Computed values

[r²SCAN+rVV10 with PBEsol's Born charges and ε∞] anatase polymorph of TiO2, pseudomorphic (112) layer, biaxial strain ε∥ = -2%, C2/c, indexed on the ideal anatase cell with b ≥ a, one domain, constant-strain conditions at 0 K (remark: this method missed its lab check): lowest principal static k-value = 25.8, intermediate principal static dielectric constant = 49.3, max. principal static k-value = 57.9
[HSE06 on r²SCAN geometries] non-crystalline In–Ga–Zn oxide with [In]:[Ga]:[Zn] = 4:2:3, In atom (bonded to 6 O; 3.64 Å from the defect) at interstitial H (charge -1; as H on metal; nearest metals In at 1.8 Å, In at 2.0 Å, Ga at 2.8 Å, Zn at 3.3 Å and Zn at 3.4 Å) (remark: such values missed their lab check, which had only other elements; a learned potential made the glass; usually not the lowest form at this charge; includes a lasting rearrangement of the glass; the sign means little, as η is near 1): ¹¹⁵In nuclear quadrupole coupling constant (C_Q) = 144 MHz
[r²SCAN] amorphous Ga2O3, Ga atom (with a share of the trapped electrons; neighbours O at 1.81, 1.91 and 1.96 Å; nearest metal Ga at 2.48 Å; 1.55 Å from the defect) at an O vacancy (charge 0; the missing O was bonded to 4 Ga; nearest metals Ga at 1.5 Å, Ga at 1.8 Å, Ga at 2.3 Å, Ga at 2.3 Å and Ga at 3.4 Å) (remark: such values missed their lab check; a learned potential made the glass): C_Q(⁷¹Ga) = -32.9 MHz, asymmetry ηQ of the quadrupole coupling tensor = 0.28
[HSE06 ΔSCF on r²SCAN geometries] amorphous In-Ga-Zn oxide (In:Ga:Zn = 3:1:1), metal atom (of those within 4 Å) whose 1s level changes most at interstitial H (charge +1) (remark: not checked against measurements; a learned potential made the glass; without the cell's charged background, about 0.2 eV higher per unit of positive charge; some sites include a lasting rearrangement of the glass): avg. ΔBE(In 3d) (11 In sites, vs. mean In BE of the defect-free film) = 0.27 eV, minimum In 3d core-level shift (CLS) across 11 In sites, referenced to the mean In binding energy in the defect-free film = 0.03 eV, XPS binding-energy shift of In 3d from the indium average in the defect-free film (highest value among 11 sites where the probed atom is In) = 0.57 eV, In 3d XPS binding-energy shift from the element's average in the defect-free film (mean over the 4 sites 5-fold coordinated by O) = 0.40 eV, In 3d XPS binding-energy shift from the element's average in the defect-free film (mean over the 6 sites 6-fold coordinated by O) = 0.16 eV